Computed values

r2SCAN-D4//ωB97X-D3(BJ) predicts that the gas-phase DEA reaction LuI3 + e⁻ → LuI2⁻ + I (remark: not checked against measurements) has a minimum energy thermochemically required for the reaction at 0 K of 2.18 eV.
ωB97M-V//ωB97X-D3(BJ) predicts that the electron-induced dipolar dissociation of gaseous ZrH3(SH) into H⁻ and ZrH2(SH)⁺ (remark: not checked against measurements) has a minimum energy thermochemically required for the reaction at 0 K of 9.47 eV.
PBE0-D3(BJ)//ωB97X-D3(BJ) predicts that the gas-phase ion-pair formation e⁻ + Si(OH)(OMe)3 → Si(OH)(OMe)2⁺ + OCH3⁻ + e⁻ (remark: not checked against measurements) has a minimum energy thermochemically required for the reaction at 0 K of 9.99 eV.
PBE0-D3(BJ)//ωB97X-D3(BJ) gives dissociative electron attachment to gas-phase CoI producing Co⁻ and I (remark: not checked against measurements; includes a large, rough spin-orbit shift) a minimum energy thermochemically required for the reaction at 0 K of 1.91 eV.
B2GP-PLYP-D3(BJ)//ωB97X-D3(BJ) gives neutral loss of NH2 on electron ionization of gaseous SnH(NH2) (products: SnH⁺ + NH2 + 2 e⁻) (remark: not checked against measurements) a minimum energy thermochemically required for the reaction at 0 K of 10.45 eV.
B2GP-PLYP-D3(BJ)//ωB97X-D3(BJ) gives the gas-phase dissociative electron attachment e⁻ + Hf(MeCp)2(OMe) → Hf(MeCp)(OMe) + MeCp⁻ (remark: not checked against measurements) a minimum energy thermochemically required for the reaction at 0 K of 2.91 eV.
r2SCAN-D4//ωB97X-D3(BJ) gives the gas-phase dissociative electron attachment e⁻ + CH2NMe2 → CH3N(CH)CH3 + H⁻ (parent molecule: dimethylaminomethyl radical) (remark: not checked against measurements) a minimum energy thermochemically required for the reaction at 0 K of 2.52 eV.
B2GP-PLYP-D3(BJ)//ωB97X-D3(BJ) predicts that the gas-phase dissociative ionization e⁻ + SiMe3(OtBu) → SiMe3 + OtBu⁺ (rearranged) + 2 e⁻ (remark: not checked against measurements) has a minimum energy thermochemically required for the reaction at 0 K of 10.89 eV.
PBE0-D3(BJ)//ωB97X-D3(BJ) predicts that the gas-phase DEA reaction ZrCl3(NCO) + e⁻ → ZrCl2(NCO)⁻ + Cl (remark: not checked against measurements; a ground state's spin is unsure) has a minimum energy thermochemically required for the reaction at 0 K of 3.58 eV.
r2SCAN-D4//ωB97X-D3(BJ) gives the gas-phase dissociative electron attachment e⁻ + GaMeEt → GaMe + C2H5⁻ (remark: not checked against measurements) a minimum energy thermochemically required for the reaction at 0 K of 1.64 eV.
ωB97M-V//ωB97X-D3(BJ) gives the gas-phase dissociative electron attachment e⁻ + CH2FCH=CH2 → C2H3 + CH2F⁻ (parent molecule: 3-fluoropropene) (remark: not checked against measurements) a minimum energy thermochemically required for the reaction at 0 K of 4.13 eV.
PBE0-D3(BJ)//ωB97X-D3(BJ) predicts that the gas-phase dissociative electron attachment e⁻ + InMe2(iPr) → InMe2⁻ + iPr (remark: not checked against measurements) has a minimum energy thermochemically required for the reaction at 0 K of 0.97 eV.
B2GP-PLYP-D3(BJ)//ωB97X-D3(BJ) gives the gas-phase dissociative ionization e⁻ + 1,3-C4H6 → CH2CHCHCH⁺ (rearranged) + H + 2 e⁻ (parent molecule: 1,3-butadiene) (remark: this method's mean absolute error is over its lab check's limit) a minimum energy thermochemically required for the reaction at 0 K of 11.62 eV.
B2GP-PLYP-D3(BJ)//ωB97X-D3(BJ) predicts that the gas-phase dissociative ionization e⁻ + Si(OMe)3(StBu) → Si(OMe)2(StBu)⁺ + OCH3 + 2 e⁻ (remark: not checked against measurements) has a minimum energy thermochemically required for the reaction at 0 K of 10.83 eV.
r2SCAN-D4//ωB97X-D3(BJ) predicts that the gas-phase dissociative ionization e⁻ + B(OH)2 → B(OH)⁺ + OH + 2 e⁻ (remark: not checked against measurements) has a minimum energy thermochemically required for the reaction at 0 K of 13.82 eV.
CCSD(T)//ωB97X-D3(BJ) gives gas-phase OH⁺ formation via e⁻ + RhO(OH) → RhO + OH⁺ + 2e⁻ (remark: not checked against measurements; some of this molecule's thresholds have a large triples correction) a minimum energy thermochemically required for the reaction at 0 K of 16.16 eV.